r²SCAN+rVV10 run on Zn2AlSbTe2 (Cc), (33-1) surface finished: γ_surf = 0.55 J m-2
r²SCAN+rVV10 run on W7HgTeSe (P4/nmm) finished: rigidity modulus = 43 GPa, Young modulus = 110 GPa